DFT results

Al1 Ga3 N3 P1 (#6) / HSE / excess enthalpy over a mechanical mixture of Pm Ga3AlP4 and Pm Ga3AlN4: 201.5 meV atom⁻¹